## ScNi₂Sb (space group Fm-3m), antimony-site silicon, 1 of 8 replaced
PBEsol results
ΔE_sub: -0.53 eV

## Y₈C₃NSe₄ (space group R-3m), selenium-site phosphorus (site 1 of 2), 1 of 8 replaced
PET-OMat-S (machine-learned potential) results
ΔE_sub: 1.04 eV

## Be₁₂W (space group I4/mmm), neutral vacancy on the tungsten sublattice, 52-atom host supercell
PBEsol results
density of states within about 0.4 eV of the Fermi energy: 0.167 states/eV per atom

## W3Ag2 (space group C2/m), (001) surface, 7.9 Å film
PBEsol results
WF: 4.42 eV

## (11-20)-oriented Hf₂S surface (space group P6₃/mmc), d_slab = 5.0 Å
HSE06 results
theoretical E_g: 0.00 eV

## Hg₃S₂Se (space group Cc), mercury-site gallium (site 1 of 3), 1 of 18 replaced
PBEsol results
theoretical E_gap (HOMO-LUMO): 0.000 eV

## GaTeSiAs (space group P3m1)
SevenNet-0+D3(BJ) (machine-learned potential) results
remark: doubtful: it relaxed to a cell whose proportions differ from the given one's by over 8%
lowest zone-centre optic mode frequency (negative when imaginary): 42.23 cm^-1

## Rh5Ge3, (100) film, about 14 Å thick, with Au for the outermost Rh
HSE06 results
theoretical E_g: 0.00 eV

## La₂AgBi (space group P4/mmm)
HSE06 results
density of states within about 0.4 eV of the Fermi energy: 0.708 states/eV per atom

## Lu₂Ni₂Sn (space group P4/mbm)
PET-OMat-S (machine-learned potential) results
volume per atom: 18.7 Å³ per atom

## Hf₅Si₃ (space group P6₃/mcm), silicon-site lead, 1 of 12 replaced
r2SCAN-L results
density of states within about 0.4 eV of the Fermi energy: 0.506 states/eV per atom

## (100)-oriented Np₂Pd₂In surface (space group P4/mbm), d_slab = 3.8 Å
r²SCAN results
remark: not the ground state
WF: 2.75 eV

## chalcopyrite AgAlTe₂, silver-site hafnium, 1 of 10 replaced
r2SCAN+D3(BJ)-ATM results
remark: doubtful: the moment doesn't fit the electron count, so bands are partly filled on this k-mesh
net spin magnetic moment per cell: 2.75 μ_B
largest on-site spin moment: 1.096 μ_B

## LaPdP (space group P6₃/mmc)
r²SCAN results
cell length a: 4.280 Å
c-axis lattice parameter: 7.991 Å
measured: a = 4.269, c = 7.909 Å (Ni2In type)

## Sr₂AuP (space group R3m)
PBEsol results
remark: doubtful: it relaxed to a cell whose proportions differ from the given one's by over 8%
theoretical E_g: 0.34 eV

## Sc₄SbBi₃ (space group P2/c)
r²SCAN results
theoretical E_g: 0.00 eV

## Y₃GeTe₂ (space group Immm)
r²SCAN results
E_f: -1.51 eV/atom

## (010)-oriented PbSnSTe surface (space group Cm), d_slab = 6.4 Å
LDA results
remark: doubtful: it includes the strain energy of another functional's geometry
surface energy per unit area: 0.56 J/m²

## (11-20)-oriented ordered ZnS₀.₂₅Se₀.₅Te₀.₂₅ surface (space group R3m), d_slab = 8.0 Å
r²SCAN results
electron affinity χ: 3.46 eV

## TiPdSi (space group Pnma), Bi substituting for Ti, 1 in 8
SCAN+rVV10 results
ΔE_sub: 4.51 eV

## (100)-oriented stannite Cu₂HgGeTe₄ surface (space group I-42m), d_slab = 12.3 Å
r²SCAN results
surface energy per unit area: 0.47 J/m²

## TaMo₅Ir₆ (space group Pmm2)
r²SCAN results
crystallographic density D_x: 16.75 g/cm3
mean nearest-neighbor separation: 2.716 Å
cell length a: 2.776 Å
lattice parameter b: 13.47 Å
c-axis lattice parameter: 4.812 Å
average distance between Mo and its 12 nearest neighbours: 2.764 Å

## MnFe₂ZnN (space group P4/mmm)
PET-OMat-S (machine-learned potential) results
volume per atom: 10.9 Å³ per atom

## (101)-oriented AcOBr surface (space group P4/nmm), d_slab = 11.1 Å
r2SCAN+D3(BJ)-ATM results
electron affinity χ: 0.77 eV